DFT results

When GdReB4 (space group #55) is calculated with DFT (r2SCAN), the elastic constant (C44) is 200 GPa, the elastic constant (C55) is 204 GPa and the elastic constant (C66) is 218 GPa.
We ran DFT (r2SCAN) on Ag2CuP4O12 (space group #15) and found that its elastic constant (C46) is -2.7 GPa.